First-principles data

DFT-r2SCAN gives Ti6NiSb2 (space group P-62m) a net magnetic moment μ of 0.00 μB per atom.
DFT-r2SCAN gives FeNi9Ga2 (space group P4/mmm) a 450 nm reflectance of 64 %, a 550 nm reflectance of 69 %, a 633 nm reflectance of 70 % and a 650 nm reflectance of 69 %.
DFT-r2SCAN gives Zr$_{2}$V$_{4}$Si$_{3}$C$_{3}$ (space group No. 15) a Zr 4d electron count per atom (filled states) of 3.1, an occupied Zr 4d band centre relative to E$_{F}$ of -3.21 eV, a V 3d electron count per atom (filled states) of 3.9, an occupied V 3d band centre relative to E$_{F}$ of -2.73 eV, a Si 3p electron count per atom (filled states) of 2.9 and a C 2p electron count per atom (filled states) of 3.2.
DFT-r2SCAN gives Hf$_{3}$Zr$_{2}$NbN$_{6}$ (space group No. 12) a ħω_p of 5.73 eV, an RMS Fermi velocity of 7.29 ×10⁵ m/s, a ρλ of 11.6 ×10⁻¹⁶ Ω m², a min. plasma freq. of 5.01 eV, a max. plasma freq. of 6.29 eV and a ρλ product along the best axis of 10.0 ×10⁻¹⁶ Ω m².
DFT-r2SCAN gives 119Sn Mössbauer spectroscopy of Li$_{3}$Ni$_{3}$Sn$_{2}$ (space group No. 160) a mean isomer shift δ with respect to CaSnO$_{3}$ or SnO$_{2}$ of 1.55 mm/s.
DFT-r2SCAN predicts that Cr$_{6}$AlSi (space group No. 200) has a L* of 79, a CIE a* of 2, a CIELAB b* of -2 and a CIELAB chroma of 2.
DFT-HSE06 gives C$_{2}$H$_{6}$O$_{2}$S (space group No. 63) a computed direct band gap of 7.99 eV and a computed E$_{g}$ (with SOC) of 7.99 eV.
r2SCAN shifted to the HSE06 gap predicts that LaBi$_{3}$O$_{4}$Cl$_{4}$ (space group No. 38) has an index of refraction for a-polarized light (589 nm) of 2.35, an index of refraction for b-polarized light (589 nm) of 2.35 and a real part of the refractive index for E ∥ c at 589 nm of 2.21.
DFT-r2SCAN gives MoPt$_{6}$Al (space group No. 123) a net magnetic moment μ of 0.15 μB per atom.
DFT-HSE06 predicts that Cs3Y(PO4)2 (space group P21) has a computed bandgap energy of 6.26 eV.
r2SCAN+U predicts that LiFeV(P$_{2}$O$_{7}$)$_{2}$ (space group No. 1) has an O 2p electron count per atom (filled states) of 5.0 and an occupied O 2p band center relative to the valence band maximum of -3.57 eV.
r2SCAN+rVV10 gives Sb(N$_{3}$)$_{3}$ (space group No. 2) a CBM effective mass of 1.50 m_0.
r2SCAN shifted to the HSE06 gap gives Gd$_{2}$(CN$_{2}$)NCl (space group No. 65) a long-wavelength refractive index of 2.20, an ε$_{inf}$ of 4.83, a refractive index n (λ = 589 nm) of 2.28, a static electronic birefringence of 0.129, a 589 nm birefringence of 0.140 and an Abbe number V$_{d}$ of 20.
DFT-r2SCAN predicts that La$_{6}$RuBr$_{10}$ (space group No. 2) has an electronic band gap at the r2SCAN level without SOC of 0.36 eV.
DFT-r2SCAN gives 193Ir Mössbauer spectroscopy of CaIr$_{2}$As$_{2}$ (space group No. 129) a ⟨δ⟩ relative to Ir metal of -0.43 mm/s.
DFT-r2SCAN predicts that Ti5AgSn3 (space group P63/mcm) has an orbital-resolved DOS at E$_{F}$ for Ti 3d (eV⁻¹ per Ti atom) of 0.96, an orbital-resolved DOS at E$_{F}$ for Ag 4d (eV⁻¹ per Ag atom) of 0.052, an orbital-resolved DOS at E$_{F}$ for Sn 5s (eV⁻¹ per Sn atom) of 0.006 and an orbital-resolved DOS at E$_{F}$ for Sn 5p (eV⁻¹ per Sn atom) of 0.077.